Simulation summary

formula & symmetry & case & functional & result & measured \\
\hline
wurtzite aluminium arsenide & - & - & DFT-PBE & hole mass (harmonic mean over directions) 0.273 m_e; shear modulus (Hill average) 38.43 GPa; Young's modulus (Hill average) 96.85 GPa; elastic constant C11 123.7 GPa; elastic constant C12 45.24 GPa & AlAs (F-43m): shear modulus = 42.4 GPa, Young's modulus = 116 GPa \\
niobium(II) oxide (NbO) & Pm-3m & (001) in-plane biaxial strain of +1% & DFT-PBE & computed band gap 0.0 eV & unstrained NbO (NaCl type, Pm-3m): band gap = 0 eV (a metal, no gap) \\